When an O atom (bonded to 1 Ga and 2 Zn; to 1 Ga and 3 Zn without the defect; 2.92 Å from the defect) at an O vacancy holding two H (charge 0; as two H on metals; the missing O was bonded to 2 Ga and 1 Zn; nearest metals Ga at 1.8 Å, Zn at 1.9 Å, Ga at 2.2 Å, Zn at 3.2 Å and Ga at 3.2 Å) in non-crystalline Ga-Zn oxide of metal composition Ga:Zn = 1:1 is calculated with r2SCAN (remark: such values missed their lab check; a learned potential made the glass), the quadrupole coupling C_Q of ¹⁷O is 5.21 MHz and the field-gradient asymmetry η is 0.71.